1. CaSb2F12 (space group P-4m2): HSE06+D3 formation energy -2.64 eV/atom
2. PbTm2S4 (space group Pnma): DFT (r2SCAN) formation energy -1.92 eV/atom
3. K2Pb2O3 (space group I213): DFT (r2SCAN) formation energy -1.42 eV/atom
4. SrCu₂GeSe₄ (space group Ama2): DFT (r2SCAN) formation energy -0.82 eV/atom
5. ZnPbBiSb (space group R3m): r²SCAN+rVV10 formation energy 0.10 eV/atom
6. HfZrRu₂H₆ (space group Amm2): DFT (r2SCAN) formation energy -0.44 eV/atom
7. Cr4Re (space group I4/m): DFT (r2SCAN) formation energy 0.07 eV/atom
8. Mg₈Cd₂₃ZnSe₃₂ (space group P-42m): HSEsol formation energy -0.90 eV/atom
9. Bi₂Sn₂Se₅ (space group P-3m1): vdW-DF-cx formation energy -0.41 eV/atom
10. BaMn₂O₄ (space group Pbcm): DFT (r2SCAN) formation energy -2.37 eV/atom
11. NbMoO₄ (space group Cmmm): DFT (r2SCAN) formation energy -2.42 eV/atom
12. FeCoPt₂ (space group P4/mmm): DFT (r2SCAN) formation energy -0.29 eV/atom
13. Ag₂O₃ (space group Fdd2): HSEsol formation energy 0.20 eV/atom; vs expt.: formation enthalpy 33.9 kJ/mol (298 K)
14. AgZn₂GaSe₄ (space group I-42m): DFT (r2SCAN) formation energy -0.69 eV/atom
15. Er2ZnGe3 (space group Pnma): DFT (r2SCAN) formation energy -0.71 eV/atom
16. Mg₂Ir₅BeB₂ (space group P4/mbm): DFT (r2SCAN) formation energy -0.56 eV/atom
17. MgZnSnO4 (space group Imma): DFT (r2SCAN) formation energy -2.13 eV/atom
18. NiRhGe₂ (space group P2₁/m): DFT (r2SCAN) formation energy -0.41 eV/atom
19. Ba₄CaCu₂Cr₄F₂₈ (space group C2): r²SCAN+U formation energy -3.27 eV/atom
20. monoclinic InGaO₃ (space group C2/m): r²SCAN+rVV10 formation energy -2.02 eV/atom
21. Pd₅S₈ (space group F-43m): DFT (r2SCAN) formation energy -0.27 eV/atom
22. Ta₂NbS₆ (space group Cmcm): DFT (r2SCAN) formation energy -1.21 eV/atom
23. La₃Pd₃Cu₂ (space group Cmcm): DFT (r2SCAN) formation energy -0.61 eV/atom
24. FeNi₂B (space group Pnma): DFT (r2SCAN) formation energy -0.20 eV/atom